Crystal	Case	Method	Remark	Isotropic HFCC of ²⁹Si [MHz]	Anisotropic ²⁹Si hyperfine constant b (A∥ = a + 2b) [MHz]
4H-silicon carbide	Al-B pair (AlSi–BC), 4H polytype, charge +1, spin 1/2, on the hexagonal site of Si and the quasi-cubic site of C, about Cs symmetry, nucleus: Si with 3 C at 1.87 to 1.90 Å and 1 B at 1.93 Å, 1.93 Å from the atom with the most spin	HSE06	this charge is never the stable one; probably depends on the cell's size; the isotropic part lacks core polarization	12.4	0.52